DFT results

formula; symmetry; method; mixing energy relative to K2SrZn2S4 and K2SrZn2Se4 in the C2/m structure [meV atom⁻¹]; directional harmonic mean hole mass ⟨1/m_h*⟩⁻¹ [m₀]
K2S3SeSrZn2; Cm; PBEsol; -3.165; 0.847